First-principles data

Formula & Method & Valence band offset ΔE_v (positive if lower in GaN) [eV] & observed \\
\hline
SiC (110) (F-43m) grown on GaN (110) (F-43m) & r2SCAN+rVV10 with dielectric-dependent hybrid r2SCAN band edges & 0.81 & the interface of GaN with SiC: valence band offset = 0.48 eV (in size, (0001) face, type II, capacitance-voltage) \\